First-principles data

Ba3SrRu2O9 (#194) by r2SCAN → formation energy -2.33 eV per atom
LiMgNiScO4 (#123) by r²SCAN+U → formation energy -2.67 eV per atom
BaTi15C12O6 (#193) by r2SCAN → formation energy -1.67 eV per atom
Ca27HgC27Se8 (#187) by B3LYP → formation energy -0.70 eV per atom
CuGe10MoTe8Se4 (#156) by r²SCAN+rVV10 → formation energy -0.06 eV per atom
NaCuAl2Te4 (#82) by r²SCAN+rVV10 → formation energy -0.54 eV per atom
Bi2Cd3OF10 (P1) by r²SCAN+rVV10 → formation energy -2.44 eV per atom
Nb3B4 (#71) by r2SCAN → formation energy -0.84 eV per atom